First-principles data

With TASK, we obtain for a near-interface carbon interstitial in SiO₂/4H-SiC(11-20) (0.7 Å into the amorphous SiO2 from interface 2, bonded to 1 C + 1 O at charge +2, bonded to 1 C + 1 O + 1 Si at charge -2) (remark: one site in one model; the same calculation in HSE06 missed its lab check) a Hubbard U of the defect level, U_eff, with q = +1 as the middle charge state of -1.21 eV, a Hubbard U of the defect level, U_eff, with q = 0 as the middle charge state of 3.06 eV and a Hubbard U of the defect level, U_eff, with q = -1 as the middle charge state of 0.74 eV.